With RPBE + Boltzmann transport, we obtain for β-molybdenum monoboride (space group Cmcm) (remark: the same calculation in r2SCAN missed its lab check) a phonon-limited resistivity at 295 K (along a) of 17.3 μΩ cm, a phonon-limited resistivity at 295 K (along b) of 13.7 μΩ cm, a phonon-limited resistivity at 295 K (along c) of 11.7 μΩ cm and a phonon-limited resistivity at 295 K (averaged over directions) of 13.9 μΩ cm.
Calculations on the gas-phase reaction WCl5 + SiH4 → WHCl4 + SiH3Cl with ωB97M-V//PBE0-D3(BJ) (remark: not checked against measurements; spin-orbit coupling is treated only roughly) yield an activation enthalpy at 298 K (one step, from separated reactants) of 57.7 kJ/mol, a Gibbs energy of activation at 298 K and 1 bar (one step, from separated reactants) of 99 kJ/mol, a Gibbs energy of activation at 500 K and 1 bar (one step, from separated reactants) of 129 kJ/mol and a Gibbs energy of activation at 700 K and 1 bar (one step, from separated reactants) of 157 kJ/mol.
Calculations on a Ga atom (neighbours O at 1.84, 1.93, 2.10, 2.15 and 2.26 Å; H at 1.68 Å; nearest metal Ga at 2.93 Å; 1.68 Å from the defect) at interstitial H (charge -1; as H on metal; nearest metals Ga at 1.7 Å, Ga at 2.0 Å, Ga at 2.2 Å, Ga at 2.7 Å and Ga at 2.9 Å) in non-crystalline Ga-Zn oxide of metal composition Ga:Zn = 5:1 with HSE06 ΔSCF on r2SCAN geometries (remark: not checked against measurements; a learned potential made the glass; usually not the lowest form at this charge; without the cell's charged background, about 0.2 eV higher per unit of positive charge) yield a core-level Ga 2p binding-energy shift (relative to its element's mean in the defect-free film) of -0.40 eV.
Calculations on an O atom (bonded to 2 Ga and 1 Zn; 2.75 Å from the defect) at an O vacancy holding two H (charge +2; as one H on metal and a hydroxyl; the missing O was bonded to 2 Ga and 1 Zn; nearest metals Ga at 1.8 Å, Zn at 2.0 Å, Ga at 2.7 Å, Zn at 3.1 Å and Zn at 3.6 Å) in a-InGaZnO4 at a low density of 5.24 g/cm³ with r²SCAN (remark: not checked against measurements; a learned potential made the glass; without the cell's charged background, about 0.2 eV higher per unit of positive charge; with the core hole its sign may differ) yield an initial-state O 1s binding-energy shift (relative to its element's mean in the defect-free film) of 0.06 eV and an initial-state O 1s binding-energy shift (relative to the same atom without the defect) of 0.07 eV.
Calculations on the (Vac_O + Vac_Si) complex in sinoite (disilicon dinitride oxide) (charge 0, spin 1, about C1 symmetry, nucleus: Si with 1 O at 1.62 Å and 3 N at 1.70 to 1.74 Å, 3.4 Å from the atom with the most spin) with HSE06 (remark: the ground state is unsure; the isotropic part lacks core polarization) yield a principal ²⁹Si hyperfine value (smallest in size) of 15.0 MHz, a principal ²⁹Si hyperfine value (middle in size) of 17.3 MHz and a principal ²⁹Si hyperfine value (largest in size) of 17.9 MHz.
With LC-ωPBE-D3(BJ)/SMD//B3LYP-D4, we obtain for F⁻-induced Si–O scission of Si(NH2)2(OH)-OSiH3 (SiON cluster model) in water (3 added explicit waters, c(etchant) = 1 mol/L, along the associative path) (remark: this method missed its lab check) a Gibbs energy barrier at 25 °C (largest rise from the reactants or any minimum reached first) of 76.9 kJ/mol and a log10 of the Eyring rate per bond in s⁻¹ (25 °C, 1 mol/L of etchant) of -0.7.
Calculations on a 6-atom Cu cluster on Mo(110), with half a layer of O in threefold hollows (2×1) (lowest form found, unreacted with the surface) with r2SCAN+rVV10 (remark: this method missed its lab check; a larger cell may hold a lower, longer shape; rests on an intact structure that is metastable against reacting with the surface) yield an energy to split into adsorbed clusters of 4 and 2 atoms of 0.37 eV.
With PBEsol ΔSCF on r2SCAN geometries, we obtain for Al on Ti's site next to a vacancy of O in anatase TiO2 (space group I41/amd) (charge +1, atom: Ti with 5 O at 1.84 to 1.94 Å, 2.1 Å from the defect) (remark: such values missed their lab check, which had only other elements; HSE06 may give another structure) a core-level Ti 2p binding-energy shift (relative to the perfect crystal) of -0.22 eV.
With harmonic transition-state theory on RPBE//rev-vdW-DF2, we obtain for the reaction TiI4* + Al* → TiI3* + AlI* on Al-terminated γ-TiAl(110) (remark: may include the slab's own magnetism; an adsorbed state has a lower form, perhaps behind a barrier; DFT didn't follow the whole path) a log10 of the forward rate constant in s⁻¹ (200 °C, per site at unit coverages) of 9.8, a log10 of the forward rate constant in s⁻¹ (300 °C, per site at unit coverages) of 10.2 and a log10 of the forward rate constant in s⁻¹ (400 °C, per site at unit coverages) of 10.5.
Calculations on the reaction Ni(CH2CHCH2)(Cp)* → Ni(Cp)* + CH2CHCH2* on Al/Ni-terminated NiAl(110) with harmonic transition-state theory on rev-vdW-DF2 (remark: this method missed its lab check on barriers; DFT didn't follow the whole path) yield a log10 of the forward rate constant in s⁻¹ (200 °C) of -0.5, a log10 of the forward rate constant in s⁻¹ (300 °C) of 1.6, a log10 of the forward rate constant in s⁻¹ (400 °C) of 3.1, a log10 of the backward rate constant in s⁻¹ (300 °C, per site at unit coverages) of -9.5 and a log10 of the reaction probability per collision from the gas (300 °C) of -10.1.
Calculations on SiClI3* → SiI3* + Cl* on the Si-terminated C54-TiSi2(111) surface with harmonic transition-state theory on rev-vdW-DF2 (remark: this method missed its lab check on barriers; only an estimate, as no saddle converged) yield a log10 of the forward rate constant in s⁻¹ (200 °C) of 8.2, a log10 of the forward rate constant in s⁻¹ (300 °C) of 8.9, a log10 of the forward rate constant in s⁻¹ (400 °C) of 9.4, a log10 of the backward rate constant in s⁻¹ (300 °C, per site at unit coverages) of 0.1 and a log10 of the reaction probability per collision from the gas (300 °C) of -2.4.
Calculations on a Zn atom (neighbours O at 1.88, 1.94, 1.96 and 2.02 Å; nearest metal Ga at 2.90 Å) in non-crystalline In–Ga–Zn oxide with [In]:[Ga]:[Zn] = 3:1:1 (defect-free, melt-quenched sample 3) with r²SCAN (remark: not checked against measurements; a learned potential made the glass) yield an initial-state Zn 1s binding-energy shift (relative to its element's mean in the defect-free film) of 0.16 eV.
Calculations on Cl adsorbed on clean Pt(110), coverage 2.3 nm⁻² (cell area 0.87 nm²) with r2SCAN+rVV10 (remark: its electronic state is in doubt; r2SCAN+rVV10's magnetism here may be an artefact) yield a mean Bader charge before the modification (surface Pt bonded to 1 Cl of the added atoms) of -0.03 e, a mean Bader charge after the modification (surface Pt bonded to 1 Cl of the added atoms) of 0.12 e, a mean length of the intact back bonds to Pt before the modification (surface Pt bonded to 1 Cl of the added atoms) of 2.706 Å and a mean length of the intact back bonds to Pt after the modification (surface Pt bonded to 1 Cl of the added atoms) of 2.730 Å.
Calculations on Pd on S's site in free-standing monolayer 1T-SnS2 with r2SCAN+rVV10 (remark: not checked against measurements) yield a formation energy when neutral (from fcc Pd and α-S) of 1.91 eV.
Calculations on a 6-layer stack of BN in Ab Bc Ab Bc Ab Bc stacking (sites labeled bottom to top, uppercase for anions and lowercase for cations) with rev-vdW-DF2 with spin-orbit coupling (remark: not checked against measurements) yield a mean electrostatic potential at layer 2's atoms minus layer 1's (from the bottom) of 157.1 mV, a mean electrostatic potential at layer 3's atoms minus layer 2's (from the bottom) of -128.7 mV, a mean electrostatic potential at layer 4's atoms minus layer 3's (from the bottom) of 130.7 mV, a mean electrostatic potential at layer 5's atoms minus layer 4's (from the bottom) of -132.1 mV and a mean electrostatic potential at layer 6's atoms minus layer 5's (from the bottom) of 102.8 mV.
With DD-PBE0, we obtain for an interstitial O2 molecule in 3:1:2 amorphous In-Ga-Zn oxide (ratio In:Ga:Zn) (adjacent to a void, where the charge 0 state is a triplet O2 molecule with no metal bound to either O) (remark: a learned potential made the glass; not checked against measurements, and a related check on crystals missed; one site in one model; includes a lasting rearrangement of the glass) an effective correlation energy U of -0.63 eV.
With r²SCAN, we obtain for an O atom (bonded to 2 In and 1 Ga; 3.26 Å from the defect) at an O vacancy holding one H (charge +1; as H on metal; the missing O was bonded to 3 In and 1 Zn; nearest metals Zn at 1.9 Å, In at 2.1 Å, In at 2.5 Å, In at 2.6 Å and Zn at 3.5 Å) in non-crystalline In–Ga–Zn oxide with [In]:[Ga]:[Zn] = 2:1:1 (remark: such values missed their lab check; a learned potential made the glass) a quadrupole coupling C_Q of ¹⁷O of 4.89 MHz and a field-gradient asymmetry η of 0.44.
With r2SCAN on r2SCAN+rVV10 geometries, we obtain for a surface In atom (bonded to 2 F and 4 O; 2.1 Å below the surface's top heavy atom; one of 7 alike) of fluorinated bixbyite In2O3(111), with 10.1 F per nm² (remark: one of several forms of this termination) a Bader charge of In (ground state) of 2.03 e, a Bader charge of In (with the core hole, counting its charge) of 2.48 e and a range of the initial-state In 3d5/2 shifts over the like atoms (highest less lowest) of 0.61 eV.
Calculations on off-center substitutional Cl at the Al site in Al5Mo intermetallic (space group R-3c) (aluminum site at Wyckoff position 18e) with r2SCAN + defect scattering theory (remark: not checked against measurements) yield a residual resistivity in the dilute limit (averaged over directions) of 24.4 μΩ cm per at.%, a residual resistivity in the dilute limit (along a) of 27.3 μΩ cm per at.% and a residual resistivity in the dilute limit (along c) of 18.5 μΩ cm per at.%.
Calculations on the etch step (*O)3SiH + HF(g) + NH3(g) → (*O)3SiF + H2(g) + NH3(g) (HF replacing H, with NH3 as the proton's relay) on α-cristobalite SiO2(101) with 4.9 Si-H per nm² (in-plane cell area of 1.63 nm²) with HSE06-D3(BJ)//r2SCAN+rVV10 (remark: r2SCAN+rVV10 missed its lab check on barriers; a higher saddle may lie on the way; the saddle covers only a later part of the step; the saddle covers only part of the step) yield a reverse barrier (from the adsorbed products) of 1.44 eV.
Calculations on P on Ru's site at the coherent twin boundary on (10-12) in Ru (space group P63/mmc) with r²SCAN (remark: not checked against measurements; the reference site may not be converged) yield a segregation energy (on the tighter site in the fault plane, negative if bound) of -1.543 eV.
With rev-vdW-DF2//r2SCAN+rVV10, we obtain for the reaction SiHCl3(g) + H* → SiHCl2* + HCl(g) (exchange with a surface group; the two bonds swap partners) at a surface Ge atom next to Si on hydrogen-passivated silicon (001) surface with 2×1 periodicity (surface supercell of 2.36 nm²) (remark: not checked against measurements) an activation barrier (from the adsorbed state) of 1.61 eV, a transition-state energy (relative to the separated reactants) of 1.34 eV, a reverse barrier (from the adsorbed products) of 1.11 eV and an overall barrier (largest rise from any state to a later one, desorption included) of 1.61 eV.
With r²SCAN, we obtain for a Mo_i center in gallium(III) nitride (GaN) (total magnetic moment 2 μB for q = +4 and 3 μB for q = +3, metastable configuration at q = +4) (remark: one charge would lose its carrier to a band; from an extrapolated curve; such barriers missed their lab check, and real ones can be far lower) a classical capture barrier from the configuration-coordinate curves (electron capture at charge +4) of 0.84 eV.
Calculations on AlN in the flat-layer P6_3/mmc-type hexagonal structure (planarity imposed), 16.7% of cation sites occupied by Sc (Al40Sc8N48 SQS supercell, one configuration, coherent with wurtzite (0001) at +3% biaxial strain) with PBEsol (remark: not checked against measurements) yield a lattice constant a of 3.283 Å and a lattice constant c of 4.305 Å.
With RPBE//r2SCAN+rVV10, we obtain for the ligand transfer F* + Zn(CH3)2 → CH3* + ZnF(CH3), which hands CH3 to a top Hf atom (originally bonded to 5 F and 1 O) on amorphous HfO2 with 6.7 F per nm² (1.19 nm² cell) (remark: not checked against measurements; one patch of a glass that a learned potential made; the surface is metastable, as it has a lower form) an adsorption energy before reaction (negative if bound) of 0.40 eV, a reaction energy (from the separated reactants to the separated products) of 1.21 eV, a reaction energy (from the separated reactants to the adsorbed products, before desorption) of 0.86 eV and a desorption energy of the gaseous product of 0.35 eV.
Calculations on the 12 O atoms (those within 4 Å of the defect) at an O vacancy (charge 0; the missing O was bonded to 2 In and 2 Zn; nearest metals Zn at 1.6 Å, In at 2.0 Å, Zn at 2.2 Å, In at 2.6 Å and Zn at 2.7 Å) in non-crystalline In-Zn oxide of metal composition In:Zn = 1:3 with r²SCAN (remark: not checked against measurements; a learned potential made the glass; it may ionize in a larger cell) yield a mean initial-state O 1s binding-energy shift (relative to the same atoms without the defect) of 0.04 eV.
With r²SCAN, we obtain for an O atom (of a hydroxyl; neighbours In at 2.15 Å (which has 6 O), In at 2.27 Å (5 O); H at 0.967 Å; 0.97 Å from the defect) at interstitial H (charge -1; as a hydroxyl; nearest metals In at 2.5 Å, In at 2.7 Å, In at 2.7 Å, In at 2.7 Å and In at 2.8 Å) in amorphous In-Ga oxide (In:Ga = 3:1) (remark: such values missed their lab check; a learned potential made the glass; it may ionize in a larger cell; metals trap two of the electrons, and in HSE06 such forms are almost never as stable as charge +1; the sign means little, as η is near 1) a quadrupole coupling C_Q of ¹⁷O of -5.79 MHz and a field-gradient asymmetry η of 0.93.
Calculations on orthorhombic Pca2₁ ZrO2 (monodomain (111) film at a biaxial strain of +3%, Voigt axes set with 1 on the long axis and 3 on the polarization vector counted from the fluorite structure) with r²SCAN (remark: not checked against measurements) yield an elastic constant C11 of 187 GPa, an elastic constant C22 of 344 GPa, an elastic constant C33 of 355 GPa, an elastic constant C23 of 94 GPa, an elastic constant C13 of 33 GPa and an elastic constant C12 of 47 GPa.
Calculations on an O atom (bonded to 4 Zn; 3.08 Å from the defect) at an O vacancy holding one H (charge +1; as H on metal; the missing O was bonded to 1 Ga and 3 Zn; nearest metals Zn at 1.8 Å, Zn at 1.9 Å, Zn at 2.3 Å, Ga at 2.8 Å and Zn at 3.3 Å) in non-crystalline In–Ga–Zn oxide with [In]:[Ga]:[Zn] = 1:3:6 with LAK on r2SCAN geometries (remark: such values missed their lab check; a learned potential made the glass; the sign means little, as η is near 1) yield a quadrupole coupling C_Q of ¹⁷O of 2.13 MHz.
With collision-limit rate theory on ωB97M-V//ωB97X-D3(BJ), we obtain for the gas-phase protolysis InCl3 + N2H4 → In(NH2NH)Cl2 + HCl (remark: this method missed its lab check on rates; no saddle was found, and the real rate may be far lower; the pair may be trapped as a complex) a log10 of an upper bound on the reaction probability per collision (100 °C, high-pressure limit) of -12.8, a log10 of an upper bound on the reaction probability per collision (200 °C, high-pressure limit) of -10.1, a log10 of an upper bound on the reaction probability per collision (300 °C, high-pressure limit) of -8.3 and a log10 of an upper bound on the reaction probability per collision (400 °C, high-pressure limit) of -7.1.
With r2SCAN-D4//ωB97X-D3(BJ), we obtain for the gas-phase dissociative ionization e⁻ + GaMe2(NC4H8) → GaMe2⁺ + NC4H8 + 2 e⁻ (ligand: pyrrolidino) (remark: not checked against measurements) a thermochemical threshold energy at 0 K of 9.12 eV.
With PBEsol + Boltzmann transport, we obtain for D022 NbPd3 (space group I4/mmm) (remark: the same calculation in r2SCAN missed its lab check) a phonon-limited resistivity at 373 K (along a) of 13.8 μΩ cm, a phonon-limited resistivity at 373 K (along c) of 23.1 μΩ cm and a phonon-limited resistivity at 373 K (averaged over directions) of 15.9 μΩ cm.